First-principles data

Formula	System	Method	Remark	Result
an O vacancy near the interface of amorphous La2O3 on amorphous HfO2	3.2 Å into the amorphous HfO2 from interface 2, at a site bonded to 3 Hf	HISS	one site in one model; a metastable level in HSE06; not converged with the cell's size; a lower structure may be missing; the same calculation in HSE06 missed its lab check	transition level above valence band of amorphous La2O3 (+2/+1) 4.01 eV
an O vacancy with added 2 H near the interface of amorphous La2O3 on amorphous SiO2	0.5 Å into the amorphous La2O3 from interface 1	TASK	one site in one model; the passivant doesn't stay bonded at the defect; includes a wider rearrangement of the stack; an unsure charge correction; the same calculation in HSE06 missed its lab check	transition level above valence band of amorphous La2O3 (+4/+2) 2.03 eV